DFT results

Q: What does HSE03 give for hexagonal Zr-Ni-Hg compound ZrNi2Hg3 in P6/mmm, #191?
A: The calculated energy band gap is 0.00 eV.

Q: What does SevenNet-l3i5 (machine-learned potential) give for Al5Bi2AsSe3 in Pmm2?
A: The formation energy per atom is -0.37 eV per atom.

Q: What does DFT-HSE06 give for orthorhombic In3AlN3As in Pmm2, #25?
A: The lowest optical-branch frequency at the BZ center (negative for an imaginary mode) is 69.40 cm^-1.

Q: What does TASK give for orthorhombic cadmium platinum oxide (Cd2PtO4) in Pbam, #55?
A: The me* is 0.30 m₀.

Q: What does DFT-r2SCAN give for tetragonal Ba-Mg-Al compound BaMgAl3 in I-4m2, #119 (+2% uniaxial strain along [100], other dimensions held)?
A: The density of states N(E) averaged over approximately EF ± 0.2 eV is 0.355 states/eV per atom, the strain energy is 2.652 meV/atom and the stress along the uniaxial loading direction (positive for tension) is 1.668 GPa.

Task: estimate the DFT-HSE06 result for monoclinic Y-Zr-Sc-Sn compound Y2ZrScSn4 in Cm, #8.
Answer: calculated energy band gap 0.00 eV

Q: What does DFT-PBEsol give for TaIrSi in F-43m (-3% uniaxial strain along [111])?
A: The calculated Eg^dir is 1.192 eV.

Task: estimate the r²SCAN0 result for beta-BeO.
Answer: calculated energy band gap 10.41 eV
As measured, BeO (adamantine) has a band gap of 10.5 eV (300 K).

Q: What does MACE-MPA-0 (machine-learned potential) give for monoclinic barium tin lead oxide (Ba2SnPbO6) in C2/m, #12 (+1% uniaxial strain along [100])?
A: The strain energy is 0.760 meV/atom and the stress along the uniaxial loading direction (positive for tension) is 1.569 GPa.

Task: estimate the LDA (VWN) result for rhombohedral rubidium potassium copper arsenide (RbK2Cu3As2) in R-3m, #166.
Answer: calculated energy band gap 1.23 eV

Task: estimate the DFT-r2SCAN result for MgNiO2 in Pmmm.
Answer: cell volume per atom 9.1 Å³ per atom

Q: What does PET-MAD-S 1.6 (machine-learned potential) give for Cu2GeSiAs4 in I-42m (remark: without LO-TO splitting)?
A: The highest optical phonon frequency at Γ is 397 cm^-1.